Simulation summary

Au2AgLa3 (space group P4/mmm); DFT (r2SCAN); cell volume per atom 27.1 Å3/atom
Zn4CuPd3Sr2 (space group P-4m2); DFT (r2SCAN); cell volume per atom 19.5 Å3/atom
C10H32CoN6O16S2 (space group P-1); r²SCAN+U+rVV10; cell volume per atom 8.7 Å3/atom
Cu3Ti4Zr2N3 (space group C2/c); DFT (r2SCAN); cell volume per atom 12.9 Å3/atom